crystal & symmetry & case & method & result \\
\hline
In4Al2P3Sb3 & P3m1 & +1.6% uniaxial strain along [11-20], other dimensions held & DFT (PBEsol) & calculated band gap 0.0 eV \\
SrGaAlS$_{4}$ & P4/nbm, no. 125 & - & r2SCAN meta-GGA & hole mass (harmonic mean over directions) 0.915 m_e; highest zone-centre vibration of the computed cell 469.1 cm⁻¹ \\